First-principles data

Experiment gives Mo (phase not stated) a band gap of 0 eV (a metal, no gap). We ran HSE on Mo in R$\bar{3}$m and found that its calculated energy band gap is 0.00 eV.
We ran MN12-SX on ordered Hf$_{0.5}$Zr$_{0.5}$SSe in Cm and found that its calculated energy band gap is 1.52 eV.
We ran HISS on ordered MoS$_{0.5}$SeTe$_{0.5}$ in Pm (+2% biaxial strain in the (001) plane) and found that its calculated energy band gap is 1.17 eV.
We ran HSE on Bi2O2Te in I4/mmm and found that its calculated energy band gap is 0.28 eV.
We ran HSE12s on AgPN2 in I-42d, no. 122 and found that its calculated energy band gap is 3.59 eV.
We ran HISS on Ta5NbC3 in Cm and found that its calculated energy band gap is 0.00 eV.
We ran HSE on As$_{4}$Ba$_{2}$In$_{2}$Sr in C2/m and found that its calculated energy band gap is 0.79 eV.
When unstrained HgS (cinnabar (alpha), P3121) is measured, the band gap is 2.1 eV (direct). When cinnabar (HgS) in P3221 (+1.6% biaxial strain in the (11-20) plane) is calculated with HSE06+D3(BJ), the calculated energy band gap is 2.19 eV.
We ran HSE on MgHg3STe3 in Amm2 and found that its calculated energy band gap is 0.35 eV.
We ran evGW@r²SCAN on BeLi$_{2}$Si in F$\bar{4}$3m and found that its calculated energy band gap is 0.81 eV.
We ran HSE on Al$_{3}$PtRu$_{2}$ in P4/mmm and found that its calculated energy band gap is 0.00 eV.
We ran HSE on TiMoN in Imma and found that its calculated energy band gap is 0.00 eV.
We ran MS1 on Cd$_{4}$GeS$_{5}$ in I4/mmm (on the lattice of Cd4SnS5) and found that its calculated energy band gap is 0.00 eV.
We ran DFT-LDA on ordered MgSn$_{0.5}$Si$_{0.5}$N$_{2}$ in I$\bar{4}$ and found that its calculated energy band gap is 2.56 eV.
When Ca4AsP11 in P1 (+2% biaxial strain in the (100) plane) is calculated with GLLB-SC, the calculated energy band gap is 2.08 eV.
We ran HISS on Ga$_{2}$Ge$_{3}$InLa$_{3}$Y$_{3}$ in C2 (-3% biaxial strain in the (001) plane) and found that its calculated energy band gap is 0.00 eV.
When HfS$_{4}$Sn in P3m1 (+0.75% biaxial strain in the (0001) plane) is calculated with HSE06+D3(BJ), the calculated energy band gap is 2.01 eV.
We ran evGW0@PBEsol on As$_{6}$Ga$_{7}$N in R3 and found that its calculated energy band gap is 1.04 eV.
When Be$_{2}$MgS$_{2}$Se in Cc is calculated with TPSSh, the calculated energy band gap is 3.61 eV.
We ran HSE on Al$_{3}$Cu$_{2}$RhZr$_{3}$ in P$\bar{6}$2m and found that its calculated energy band gap is 0.00 eV.
We ran DFT-LDA on NaS in Cmce and found that its calculated energy band gap is 1.60 eV.
We ran r²SCAN0 on CdHg2Zn2Te5 in Imm2 and found that its calculated energy band gap is 1.73 eV.
When ordered Rb$_{0.5}$K$_{0.5}$NaSe$_{0.75}$S$_{0.25}$ in I4mm is calculated with optB88-vdW, the calculated energy band gap is 2.02 eV.
We ran PBEsol+DMFT on Ga$_{2}$MnNi$_{3}$ in P$\bar{3}$m1 (+1.5% biaxial strain in the (0001) plane, other dimensions held) and found that its calculated energy band gap is 0.00 eV.